Simulation summary

When orthorhombic CrCl2F (space group Immm, no. 71) is calculated with r²SCAN+rVV10, the atomic volume is 18.7 Å3/atom.
When orthorhombic AlMn5 (space group Cmmm, no. 65) is calculated with r2SCAN meta-GGA, the atomic volume is 13.8 Å3/atom.
We ran r²SCAN+U on monoclinic VMg4O5 (space group C2/m, no. 12) and found that its K0 is 170 GPa.
We ran r²SCAN+rVV10 on orthorhombic Ca4N2S (space group Pnma, no. 62) and found that its enthalpy of formation is -1.47 eV/atom.
We ran the RPA on the spins' coupling (on r²SCAN+U's orbitals) on K3Fe2Se4 (space group Pnma) and found that its energy of antiparallel relative to parallel spins in the random phase approximation is -110 meV per magnetic atom.
When pyrochlore Sn2Lu2O7 is calculated with TASK, the excess of the minimum direct energy gap over Eg (DFT, TASK functional) is 0.00 eV.
When Ruddlesden–Popper Sn2Ba3O7(001) is calculated with r2SCAN meta-GGA, the surface energy γ is 0.54 J m-2.
When Ca2BN2Cl (space group Pnma) is calculated with a fit to the RPA's screening (on r²SCAN's bands), the range-separation parameter μ is 1.33 Å⁻¹.
When the (01-12) surface of Nd2Fe15Al2 (space group R-3m) is calculated with r2SCAN meta-GGA, the surface energy γ is 1.88 J m-2.
When cubic Ba3AsN (space group Pm-3m, no. 221) is calculated with AFQMC on the volume (against r²SCAN), the relative AFQMC correction to the equilibrium volume is -0.2 %.
When AgZn2GaS4 (space group I-42m) is calculated with HSE06 hybrid DFT, the calculated direct gap Eg^dir is 2.77 eV.
We ran HSE06 hybrid DFT on monoclinic YNa3Cl6 (space group P21/c, no. 14) and found that its calculated direct gap Eg^dir is 6.66 eV and its calculated fundamental gap including spin–orbit effects is 6.63 eV.